We ran DFT-PBEsol on VPd$_3$Cu$_2$ (P4/mmm) and found that its formation energy from the elements is -0.17 eV atom⁻¹.
We ran DFT-HSE06 on YSc2GaN4 (Pm) and found that its formation energy from the elements is -1.42 eV atom⁻¹.
We ran DFT-PBEsol on Ba$_2$Se$_2$S (P-1) and found that its formation energy from the elements is -1.62 eV atom⁻¹.
When V4SiSnC2 (P-6m2) is calculated with DFT-PBEsol, the formation energy from the elements is -0.52 eV atom⁻¹.